Simulation summary

Calculations on triclinic BiMoSbSe5 [P1, No. 1] with r²SCAN+rVV10 yield a formation energy with respect to competing phases of 45 meV atom⁻¹.

With DFT (r2SCAN), we obtain for Na9Li4Fe3Zr3Ti5O27 [P3] a formation energy with respect to competing phases of 69 meV atom⁻¹.